Task: estimate the HSE06 hybrid DFT result for substitutional Ag on the W site in freestanding 2H-WS$_2$ monolayer (remark: such sites, shapes and spins missed their lab check).
Answer: Ag–S bond length to the nearest neighbor (q = -1) 2.53 Å, Bader charge of the Ag atom in charge state -1 0.42 e, Ag–S bond length to the nearest neighbor (q = -2) 2.60 Å and Bader charge of the Ag atom in charge state -2 0.43 e